DFT results

Task: estimate the r2SCAN result for Na2Ca3Al2F14 (No. 199) (remark: signs depend on the cell's orientation).
Answer: optical-phonon contribution to the Pockels tensor element r41 0.33 pm/V

Q: What does r2SCAN give for Sc11Nb3O24 (P1) (remark: signs depend on the cell's orientation)?
A: The optical-phonon contribution to the Pockels tensor element r22 is 2.22 pm/V, the optical-phonon contribution to the Pockels tensor element r23 is -1.67 pm/V, the optical-phonon contribution to the Pockels tensor element r32 is 1.64 pm/V, the optical-phonon contribution to the Pockels tensor element r12 is 0.98 pm/V, the optical-phonon contribution to the Pockels tensor element r33 is 0.87 pm/V and the optical-phonon contribution to the Pockels tensor element r43 is 0.88 pm/V.

Q: What does r2SCAN give for Sr2ScGaS5 (No. 36) (remark: signs depend on the cell's orientation)?
A: The optical-phonon contribution to the Pockels tensor element r42 is -0.85 pm/V, the optical-phonon contribution to the Pockels tensor element r23 is -0.59 pm/V, the optical-phonon contribution to the Pockels tensor element r13 is 0.31 pm/V, the optical-phonon contribution to the Pockels tensor element r51 is 0.08 pm/V and the optical-phonon contribution to the Pockels tensor element r33 is -0.54 pm/V.

Task: estimate the r2SCAN result for Ca2ZnMoN4 (No. 31) (remark: signs depend on the cell's orientation).
Answer: optical-phonon contribution to the Pockels tensor element r33 0.99 pm/V, optical-phonon contribution to the Pockels tensor element r23 -0.19 pm/V, optical-phonon contribution to the Pockels tensor element r42 0.06 pm/V, optical-phonon contribution to the Pockels tensor element r13 -0.15 pm/V and optical-phonon contribution to the Pockels tensor element r51 -0.06 pm/V

Q: What does r2SCAN and r2SCAN+rVV10 give for AlPSe2S2 (No. 16) (remark: signs depend on the cell's orientation)?
A: The optical-phonon contribution to the Pockels tensor element r52 is 0.17 pm/V, the optical-phonon contribution to the Pockels tensor element r41 is 0.01 pm/V and the optical-phonon contribution to the Pockels tensor element r63 is -0.11 pm/V.

Task: estimate the r2SCAN result for BaPt2S3 (P41212) (remark: signs depend on the cell's orientation).
Answer: optical-phonon contribution to the Pockels tensor element r41 -0.46 pm/V

Q: What does r2SCAN give for BaBeSiO4 (Cm) (remark: signs depend on the cell's orientation)?
A: The optical-phonon contribution to the Pockels tensor element r33 is -1.80 pm/V, the optical-phonon contribution to the Pockels tensor element r11 is -1.47 pm/V, the optical-phonon contribution to the Pockels tensor element r31 is 1.54 pm/V, the optical-phonon contribution to the Pockels tensor element r42 is 1.52 pm/V, the optical-phonon contribution to the Pockels tensor element r62 is 1.40 pm/V and the optical-phonon contribution to the Pockels tensor element r51 is 1.24 pm/V.

Task: estimate the r2SCAN result for Mg2GaSbO6 (No. 146) (remark: signs depend on the cell's orientation).
Answer: optical-phonon contribution to the Pockels tensor element r13 -1.46 pm/V, optical-phonon contribution to the Pockels tensor element r33 -0.47 pm/V, optical-phonon contribution to the Pockels tensor element r51 0.20 pm/V, optical-phonon contribution to the Pockels tensor element r11 -0.14 pm/V, optical-phonon contribution to the Pockels tensor element r22 0.10 pm/V and optical-phonon contribution to the Pockels tensor element r41 0.13 pm/V